Computed values

DFT-r2SCAN run on GaCl2 (Pnna) finished: density = 2.81 g/cm3, energy relative to the most stable decomposition products = 14 meV/atom, E_coh per atom = 2.97 eV/atom; vs lab value: density 2.7 g/cm³
DFT-r2SCAN run on CaPd3 (P63/mmc, hexagonal), no spin finished: density = 8.65 g/cm3, E_coh per atom = 4.08 eV/atom, density of states at the Fermi level = 0.973 per eV per atom
DFT-r2SCAN run on SrV2Al20 (Fd-3m, cubic) finished: density = 3.18 g/cm3, energy relative to the most stable decomposition products = 4 meV/atom, E_coh per atom = 3.78 eV/atom, density of states at the Fermi level = 0.31 per eV per atom
r2SCAN+rVV10 run on CsLaPt4 (P3m1) finished: density = 9.34 g/cm3, energy relative to the most stable decomposition products = 80 meV/atom, E_coh per atom = 5.58 eV/atom, density of states at the Fermi level = 0.73 per eV per atom
DFT-r2SCAN run on ZrTiAs (I4/mmm, tetragonal) finished: density = 6.69 g/cm3, energy relative to the most stable decomposition products = -85 meV/atom, E_coh per atom = 5.51 eV/atom, density of states at the Fermi level = 0.47 per eV per atom
r2SCAN+rVV10 run on CsMgPt5Bi2 (Amm2, orthorhombic) finished: density = 12.07 g/cm3, energy relative to the most stable decomposition products = 29 meV/atom, E_coh per atom = 4.70 eV/atom, density of states at the Fermi level = 0.50 per eV per atom
r2SCAN+rVV10 run on YBr2F (P63/mmc, hexagonal) finished: density = 4.69 g/cm3, energy relative to the most stable decomposition products = -10 meV/atom, E_coh per atom = 4.99 eV/atom
DFT-r2SCAN run on Li3TaMoN4 (R3m, rhombohedral) finished: density = 6.83 g/cm3, E_coh per atom = 5.07 eV/atom, density of states at the Fermi level = 0.148 per eV per atom
r2SCAN+rVV10 run on SrCuSi (P63/mmc, hexagonal) finished: density = 4.44 g/cm3, energy relative to the most stable decomposition products = 26 meV/atom, E_coh per atom = 4.01 eV/atom, density of states at the Fermi level = 0.65 per eV per atom
DFT-r2SCAN run on Ho3Ir2Pt (P-3m1) finished: density = 15.00 g/cm3, density of states at the Fermi level = 0.43 per eV per atom
DFT-r2SCAN run on Sr2SF2 (P-3m1, trigonal) finished: density = 3.94 g/cm3, energy relative to the most stable decomposition products = 27 meV/atom, E_coh per atom = 5.16 eV/atom
DFT-r2SCAN run on LaErAl4 (P-3m1, trigonal) finished: density = 5.45 g/cm3, energy relative to the most stable decomposition products = 25 meV/atom, density of states at the Fermi level = 0.54 per eV per atom